Si, complex of B on a lattice site and S on a lattice site, charge 0, spin 1/2, about C3v symmetry, nucleus: Si with 1 B at 2.02 Å and 3 Si at 2.36 to 2.38 Å, 2.02 Å from the atom with the most spin, mean of 3 alike; DD-PBE0 on HSE06 geometries (remark: probably depends on the cell's size; the isotropic part lacks core polarization); ²⁹Si Fermi contact term 12.3 MHz; ²⁹Si anisotropic hyperfine parameter b (with A∥ = a + 2b) 0.23 MHz
4H-SiC, complex of a native C interstitial and F in an interstitial position, 4H polytype, charge -2, spin 1/2, about Cs symmetry, nucleus: Si with 4 C at 1.80 to 1.93 Å and 1 F at 1.91 Å, 1.8 Å from the atom with the most spin, mean of 2 alike; DD-PBE0 on HSE06 geometries (remark: the isotropic part lacks core polarization); ²⁹Si Fermi contact term -30.5 MHz; ²⁹Si anisotropic hyperfine parameter b (with A∥ = a + 2b) -3.63 MHz